First-principles data

compound & space group & system & theory & remark & result \\
\hline
ilmenite-type ZnGeO3 & R-3 & Si substituting for Ge, 1 in 8 & PBEsol & - & lattice parameter along the a axis 4.955 Å; cell parameter along the c axis 13.82 Å; mean dopant–neighbour distance over the 6 closest atoms 1.810 Å; volume change per atom -1.104 % \\
AlAg & No. 6 & Zn substituting for Ag (site 3 of 4), 6.25% Zn doping, +1.5% biaxial strain in the (001) plane & PBEsol & - & lattice parameter along the a axis 5.660 Å; b 2.981 Å; cell parameter along the c axis 7.836 Å; mean dopant–neighbour distance over the 12 closest atoms 2.841 Å; volume change per atom 0.484 % \\
Al4GaAs4Sb & No. 160 & - & PET-MAD-S 1.6 (machine-learned potential) & - & elastic stiffness c44 33.77 GPa \\
Nb4TaHfN6 & No. 6 & O substituting for N (next to 1 Hf, 3 Nb and 2 Ta), site fraction 1/12 & PBE & doubtful: it includes the strain energy of another functional's geometry & substitution energy E_sub -0.83 eV \\